Formula; Symmetry; System; Theory; Mean lattice thermal conductivity at 300 K [W/(m K)]; Lattice thermal conductivity across the c axis at 300 K [W/(m K)]; Lattice thermal conductivity along the c axis at 300 K [W/(m K)]; Mean lattice thermal conductivity at 300 K with a single isotope of each element [W/(m K)]
AlInN2; P3m1; under 2 GPa pressure; PET-OMAD-S (machine-learned potential); 82.14; 92.26; 61.91; 83.09
chalcopyrite AlCuS2; I-42d; -; PET-OMat-S (machine-learned potential); 4.735; 4.641; 4.924; 4.751